formula; symmetry; case; functional; result
Si2CN4; #41; interstitial phosphorus (P_i); r2SCAN; "Bader charge of the P atom (defect charge +3) 1.90 e; Bader charge of the P atom (defect charge +2) 1.31 e; Bader charge of the P atom (defect charge +1) 1.47 e; Bader charge of the P atom (defect charge 0) 1.08 e; Bader charge of the P atom (defect charge -1) 1.37 e; Bader charge of the P atom (defect charge -2) 0.85 e"
MgAl2O4 spinel; Fd-3m; P on O's site; r2SCAN; "Bader charge of the P atom (defect charge +3) 0.62 e; Bader charge of the P atom (defect charge +1) -0.96 e; Bader charge of the P atom (defect charge 0) -1.63 e; Bader charge of the P atom (defect charge -1) -2.28 e"